DFT results

Calculations on ZrTa2Se6 (space group C2/m) with r2SCAN+rVV10 yield a shear modulus of 28.0 GPa, an E of 68.3 GPa, a Poisson's ratio (μ) of 0.22, a crystallographic density Dx of 7.39 g/cm3, a modulus of hydrostatic compression of 34.1 GPa and a universal elastic anisotropy index of 3.2.
Calculations on Sr6AlSb2 (space group P-62m) with r2SCAN+rVV10 yield a shear modulus of 15.3 GPa, an E of 39.1 GPa, a Poisson's ratio (μ) of 0.28, a crystallographic density Dx of 3.93 g/cm3, a modulus of hydrostatic compression of 29.1 GPa and a universal elastic anisotropy index of 1.1.
Calculations on Ti4AuPN2 (space group P-6m2) with r2SCAN yield a shear modulus of 98.2 GPa, an E of 252 GPa, a Poisson's ratio (μ) of 0.28, a crystallographic density Dx of 7.29 g/cm3, a modulus of hydrostatic compression of 195 GPa and a universal elastic anisotropy index of 0.03.
With r2SCAN, we obtain for Nb5MoSn2 (space group P-4m2) a shear modulus of 57.8 GPa, an E of 157 GPa, a Poisson's ratio (μ) of 0.36, a crystallographic density Dx of 9.08 g/cm3, a modulus of hydrostatic compression of 180 GPa and a universal elastic anisotropy index of 0.76.
With r2SCAN+U, we obtain for Ag2NiPdO4 (space group P2/m) a shear modulus of 37.6 GPa, an E of 104 GPa, a Poisson's ratio (μ) of 0.38, a crystallographic density Dx of 7.41 g/cm3, a modulus of hydrostatic compression of 140 GPa and a universal elastic anisotropy index of 5.0.
Calculations on La5RuGe2 (space group Pbam) with r2SCAN yield a shear modulus of 24.5 GPa, an E of 63.8 GPa, a Poisson's ratio (μ) of 0.30, a crystallographic density Dx of 6.76 g/cm3, a modulus of hydrostatic compression of 52.0 GPa and a universal elastic anisotropy index of 0.27.
Calculations on SrNbSbO6 (space group P-31c) with r2SCAN yield a shear modulus of 44.1 GPa, an E of 115 GPa, a Poisson's ratio (μ) of 0.31, a crystallographic density Dx of 5.06 g/cm3, a modulus of hydrostatic compression of 86.1 GPa and a universal elastic anisotropy index of 1.3.
Calculations on MgMnGe (space group P4/nmm) with r2SCAN yield a shear modulus of 45.8 GPa, an E of 112 GPa, a Poisson's ratio (μ) of 0.22, a crystallographic density Dx of 4.79 g/cm3, a modulus of hydrostatic compression of 67.4 GPa and a universal elastic anisotropy index of 0.10.
With r2SCAN, we obtain for Zr2Rh3Au (space group P-3m1) a shear modulus of 49.4 GPa, an E of 136 GPa, a Poisson's ratio (μ) of 0.38, a crystallographic density Dx of 11.5 g/cm3, a modulus of hydrostatic compression of 193 GPa and a universal elastic anisotropy index of 3.0.
Calculations on Na3Sr (space group Immm) with r2SCAN yield a shear modulus of 4.5 GPa, an E of 11.6 GPa, a Poisson's ratio (μ) of 0.28, a crystallographic density Dx of 1.50 g/cm3, a modulus of hydrostatic compression of 8.9 GPa and a universal elastic anisotropy index of 1.3.
Calculations on Mn3(P2O7)2 (space group P1) with r2SCAN+U yield a shear modulus of 25.6 GPa, an E of 63.1 GPa, a Poisson's ratio (μ) of 0.23, a crystallographic density Dx of 2.90 g/cm3, a modulus of hydrostatic compression of 22.3 GPa and a universal elastic anisotropy index of 5.5.
Experimentally, LaP2 (high-temperature LaAs2 type, Cc) has a density of 4.86 g/cm³ (single crystal). Calculations on LaP2 (space group P21/c) with r2SCAN yield a shear modulus of 44.1 GPa, an E of 110 GPa, a Poisson's ratio (μ) of 0.25, a crystallographic density Dx of 4.83 g/cm3, a modulus of hydrostatic compression of 73.5 GPa and a universal elastic anisotropy index of 0.24.
With r2SCAN, we obtain for Pt3CuAg2 (space group P-3m1) a shear modulus of 63.8 GPa, an E of 172 GPa, a Poisson's ratio (μ) of 0.35, a crystallographic density Dx of 15.7 g/cm3, a modulus of hydrostatic compression of 190 GPa and a universal elastic anisotropy index of 1.3.
With r2SCAN+rVV10, we obtain for La4SbSeS2 (space group P2/m) a shear modulus of 40.9 GPa, an E of 104 GPa, a Poisson's ratio (μ) of 0.27, a crystallographic density Dx of 6.02 g/cm3, a modulus of hydrostatic compression of 74.9 GPa and a universal elastic anisotropy index of 1.9.
With r2SCAN, we obtain for SrMnIrGe2 (space group I-4m2) a shear modulus of 53.9 GPa, an E of 132 GPa, a Poisson's ratio (μ) of 0.23, a crystallographic density Dx of 8.31 g/cm3, a modulus of hydrostatic compression of 80.2 GPa and a universal elastic anisotropy index of 0.30.
With r2SCAN, we obtain for β-ZnB4O7 a shear modulus of 137 GPa, an E of 346 GPa, a Poisson's ratio (μ) of 0.26, a crystallographic density Dx of 4.05 g/cm3, a modulus of hydrostatic compression of 236 GPa and a universal elastic anisotropy index of 0.15.